First-principles data

| Crystal | System | Theory | Remark | Quadrupole coupling C_Q of ¹⁷O [MHz] |
|---|---|---|---|---|
| amorphous InGaZnO4 | O atom (bonded to 3 Ga at 1.78 to 1.92 Å), defect-free, quenched sample 3 | HSE06 on r²SCAN geometries | such values missed their lab check; a learned potential made the glass | 5.24 |